DFT results

r2SCAN molecular dynamics predicts that the recoil ejection of Si from the surface of bare Si(111), with adatoms and rest atoms (2×2) (kick along the outward normal to the Si atom, which has 3 Si-Si bonds to the surface and lies 0.70 Å below the highest atom, 1.54 nm² cell at 0 K, one trajectory after a recoil of 7.681 eV) has a magnetisation integrated within the Si's atomic spheres at t = 7.55 fs of 0.00 Bohr magnetons, a magnetisation integrated within the Si's atomic spheres at t = 16 fs of 0.00 Bohr magnetons, a magnetisation integrated within the Si's atomic spheres at t = 24.59 fs of 0.00 Bohr magnetons, a magnetisation integrated within the Si's atomic spheres at t = 38.27 fs of 0.44 Bohr magnetons, a magnetisation integrated within the Si's atomic spheres at t = 57.26 fs of 0.52 Bohr magnetons and a magnetisation integrated within the Si's atomic spheres at t = 80.94 fs of 0.56 Bohr magnetons.